We ran r²SCAN on a slab cut parallel to the (110) plane of intermetallic Zr8Sn (around 14 Å thick, {100} surface in the parent cubic setting, substitutional Hf on the outermost Zr sites) and found that its density of states within about 0.2 eV of the Fermi level is 1.549 states/eV per atom. When a Pb-on-Ge substitution (Pb(Ge)) in K3GeSe3 [C2/m, #12] (1 of 4 replaced) is calculated with r²SCAN, the computed widest gap near the Fermi level is 1.515 eV and the computed gap between filled and empty levels is 1.515 eV. When a Sb-on-Ge substitution (Sb(Ge)) in palladium indium germanide (Pd7InGe2) [Fmmm, #69] (1 of 6 replaced) is calculated with vdW-DF, the density of states within about 0.4 eV of the Fermi level is 0.338 states/eV per atom. When intermetallic Sc4RhNi2 [R-3m, #166] is calculated with PBEsol, the bulk modulus is 100 GPa. We ran BEEF-vdW on the (110) surface of VMnFeGa [F-43m] (6.0 Å film) (remark: doubtful) and found that its net moment is 0.9 μB/atom. We ran MACE-MPA-0 (machine-learned potential) on intermetallic HfRhCuZn [F-43m, #216] and found that its elastic constant C11 is 141.1 GPa, its elastic constant C12 is 145.4 GPa and its elastic constant C44 is 56.06 GPa. When Te substituting for Se (next to 3 W) in TaWS2Se2 [R3m] (1 in 8) is calculated with LDA (remark: doubtful: the average over energy may be far from the value at the Fermi level itself, and can even change the other way), the density of states within about 0.4 eV of the Fermi level is 0.365 states/eV per atom. We ran HSE06 on intermetallic V5Mo4 [I4/mmm, #139] (remark: doubtful: it includes the strain energy of another functional's geometry) and found that its energy of formation is -0.1 eV/atom. We ran r²SCAN on a Sn-on-Si substitution (Sn(Si)) in iridium nickel gallium silicide (Ir2Ni4GaSi) [P-4m2, #115] (1 of 4 replaced) and found that its lattice constant a is 3.802 Å, its lattice constant c is 6.805 Å, its mean distance from the doped site to its 12 nearest neighbours is 2.638 Å and its change in volume per atom is 2.198 %. When the (110) surface of Mg4MnPd5 [P4/mmm] (8.5 Å film) is calculated with r²SCAN (remark: not the ground state), the spin polarisation near the Fermi level is -9.15 % and the largest spin moment on one atom is 4.425 μB. We ran r²SCAN on a Sn-on-Ni substitution (Sn(Ni)) in zirconium nickel silicide (ZrNi2Si2) [I4/mmm, #139] (1 of 10 replaced) and found that its lattice constant a is 3.770 Å, its lattice constant c is 9.889 Å, its mean distance from the doped site to its 4 nearest neighbours is 2.529 Å and its change in volume per atom is 3.638 %. When BiLa2SbO8 [I-4, #82] is calculated with SevenNet-0 (machine-learned potential), the volume is 15 Å³/atom. We ran HSEsol on a neutral Sc-on-Ir antisite in Sc2IrO6 [P42/mnm] (36-atom cell) and found that its density of states within about 0.4 eV of the Fermi level is 0.161 states/eV per atom. We ran PBEsol+DMFT on Co6Ta3AsP5 [P31m, #157] (intermediate pair configuration) and found that its largest lasting moment of a d shell in the paramagnet is 0.101 μB and its largest instantaneous moment of a d shell is 1.359 μB. When a Ga-on-Si substitution (Ga(Si)) (site 1 of 4) in Sn4Si4C3Ge5 [P1, #1] (1 of 8 replaced) is calculated with PBEsol (remark: doubtful: it relaxed to a cell whose proportions differ from the given one's by over 8%), the substitution energy is -0.3 eV. We ran r²SCAN on the (100) surface of Re3Ru [Imm2] (4.1 Å film) and found that its density of states within about 0.2 eV of the Fermi level is 0.806 states/eV per atom.